First-principles data

We ran DFT-r2SCAN on the 14 non-hydroxyl O atoms (those within 4 Å of the defect) at interstitial H (charge -1; as a hydroxyl; nearest metals Ga at 2.4 Å, In at 2.5 Å, Zn at 2.6 Å, In at 2.7 Å and Zn at 2.7 Å) in amorphous InGaZnO4 (cooled at 270 K/ps) (remark: not checked against measurements; a learned potential made the glass; it may ionize in a larger cell; metals trap two of the electrons, and in HSE06 such forms are almost never as stable as charge +1; includes a lasting rearrangement of the glass; without the cell's charged background, about 0.2 eV higher per unit of positive charge) and found that its mean O 1s ΔBE (initial state, same atoms, defective minus defect-free) is 0.09 eV.